Calculated properties

compound & space group & system & functional & remark & result \\
\hline
monoclinic HfO$_{2}$ & P2$_{1}$/c & Pd$_\text{Hf}$ defect, total spin moment of 1 μB in the -3 charge state and 0 μB in the -4 charge state & DFT (r2SCAN) & it has rearranged away from the named sites; a lower electronic state was found; such values missed their lab check & relaxation energy (charge -3, from the geometry of charge -4) 1.82 eV; relaxation energy (charge -4, from the geometry of charge -3) 1.64 eV \\
MoP & P$\bar{6}$m2 & isolated 1.12 nm thick (10$\bar{1}$0) slab, 8-atomic-layer slab with inequivalent surfaces, ordered Cl overlayer adsorbed on the P-terminated top at a coverage of 9.7 atoms nm⁻², current in the [0001] direction at 300 K & DFT (r2SCAN) & not checked against measurements; the adsorbed atoms are so close that they probably repel and overlap & ballistic conductance per width 6.85 G₀/nm; ballistic conductance per cross-sectional area 0.473 ×10¹⁵ S/m²; ratio to the bulk's ballistic conductance per area 0.645; ratio to the bulk's conductivity (at the same constant relaxation time) 0.364; ratio to the clean film's ballistic conductance (along the same crystal direction) 0.850 \\
SiO$_{2}$ & P3$_{1}$21 & α-quartz phase, under uniaxial compressive stress along [0001] & DFT (r2SCAN) & - & true compressive stress (at 0.8% compressive strain) 0.86 GPa; true compressive stress (at 2% compressive strain) 2.15 GPa; true compressive stress (at 4% compressive strain) 4.41 GPa; true compressive stress (at 6% compressive strain) 6.70 GPa; true compressive stress (at 8% compressive strain) 8.97 GPa; true compressive stress (at 10% compressive strain) 11.2 GPa \\
Ir(111) + 3.9 I/nm² (adsorbed on the bare surface) & - & reaction HI(g) → I(surface) + 1/2 H2(g), simulation cell with a 0.76 nm² cross-section parallel to the surface & r²SCAN+rVV10 & this method missed its lab check & mean reaction energy (from zero up to this coverage) -2.13 eV \\
fcc Rh Σ9 (114)[1$\bar{1}$0] symmetrical tilt grain boundary with C impurity & - & one solute per 1.23 nm² of boundary area & DFT (r2SCAN) & only its sign was checked against measurements; the host has moments that may be an artifact; the fracture surfaces are metastable & Rice-Wang change in the work of separation per solute atom (negative if embrittling) (solute at its most stable site on either fracture surface) -0.83 eV; change in the work of separation per area (solute at its most stable site on either fracture surface) -0.11 J/m² \\
bare TiN(100) & - & reaction iPrOH → OiPr* + H* (by O-H scission, with the H going to the surface's N; iPrOH = isopropanol), 1.16 nm² cell, gas at 10 Pa & transition-state theory on r²SCAN+rVV10 & this method missed its lab check on sticking probabilities; its electronic state is in doubt; the product can fall back, so it assumes a further step that takes 1 s & log10 of the net rate per site in s⁻¹, ignoring competing reactions (150 °C) -2.3; log10 of the net rate per site in s⁻¹, ignoring competing reactions (250 °C) -4.3; log10 of the net rate per site in s⁻¹, ignoring competing reactions (350 °C) -5.6; log10 of the net rate per site in s⁻¹, ignoring competing reactions (450 °C) -6.6 \\
amorphous In-Ga-Zn oxide (In:Ga:Zn = 1:1:4) & - & O atom (bonded to 2 In and 2 Zn; 3.08 Å from the defect) at interstitial H (charge -1; as H on metal; nearest metals Zn at 1.6 Å, Zn at 2.0 Å, Zn at 2.5 Å, Zn at 2.7 Å and Zn at 3.1 Å) & LAK on r²SCAN geometries & such values missed their lab check; a learned potential made the glass; usually not the lowest form at this charge & quadrupole coupling C_Q of ¹⁷O -3.26 MHz \\
amorphous In-Ga oxide (In:Ga = 1:5) & - & Ga atom (neighbours O at 1.83, 1.91 and 1.91 Å; nearest metal Ga at 3.04 Å; 1.8 Å from the defect) with the most spin in its sphere at an O vacancy (charge +1; the missing O was bonded to 3 Ga; nearest metals Ga at 1.8 Å, Ga at 1.8 Å, Ga at 2.1 Å, Ga at 3.6 Å and Ga at 3.7 Å) & LAK on r²SCAN geometries & a learned potential made the glass; this form is never the stable one in HSE06 & net s spin on the atom (in its PAW sphere) 0.127 electrons; net p spin on the atom (in its PAW sphere) 0.100 electrons; net d spin on the atom (in its PAW sphere) 0.008 electrons \\
the reaction Ni(CH3N(CH2)CH2CH2N(CH3)CH3)Cl2* → NiCl2* + CH3N(CH2)CH2CH2N(CH3)CH3* on Al/Ni-terminated NiAl(110) & - & - & RPBE//rev-vdW-DF2 & the barrier may be far too high, as the path may not begin at the reactant's lowest pose & activation barrier from the adsorbed reactant 0.68 eV \\
elementary step AlH(N(CH$_{3}$)$_{2}$)* → AlH* + N(CH$_{3}$)$_{2}$* over the Al/Rh-terminated RhAl(110) slab & - & - & optB88-vdW//rev-vdW-DF2 & this method puts whole depositions too far uphill & reaction energy (each species adsorbed separately) 0.71 eV \\
amorphous In-Ga-Zn-O (In:Ga:Zn = 2:1:1) & - & O vacancy (charge +1; the missing O was bonded to 3 In and 1 Zn; nearest metals In at 2.1 Å, Zn at 2.2 Å, In at 2.2 Å, In at 2.6 Å and Ga at 3.3 Å) & HSE06 on r²SCAN geometries & not checked against measurements; a learned potential made the glass; it may ionize in a larger cell; this form is never the stable one in HSE06 & standard deviation of the whole ESR pattern from In, Ga and H hyperfine splittings 234.6 mT; standard deviation of the whole ESR pattern from In, Ga and H hyperfine splittings (without the nucleus that adds most) 153.8 mT; participation ratio of the spin (as a share of a cell of about 170 atoms) 0.086 \\
O vacancy filled by one H in amorphous In-Ga-Zn oxide, In:Ga:Zn atomic ratio 5:1:6 & - & n-type limit (E$_{F}$ at the CBM), references ½O$_{2}$ and ½H$_{2}$ & HSE06 (relaxed in HSE06) & a learned potential made the glass; not checked against measurements; some of its traps are shallow in r2SCAN, and may ionise in a larger cell & standard deviation over sites of the formation energy (charge -1) 0.66 eV \\